Calculated properties

We ran r²SCAN+D3(BJ)-ATM on Sc6Sn2N in Fm-3m and found that its atomic volume is 20 Å³ per atom.